Calculated properties

Within DFT-PBEsol, Cr2O3 (#167) (-3% biaxial strain parallel to (0001)) is found to have a total magnetic moment per atom of 0.0 μB per atom.

Ga7AlP3As5 (#8) (+3% strain along [001], no Poisson relaxation) was studied in DFT-PBE, where its average distance from each atom to its closest neighbor equals 2.442 angstrom, its shortest bond length from As to its first coordination sphere equals 2.481 angstrom and its maximum first-shell bond length around arsenic equals 2.539 angstrom.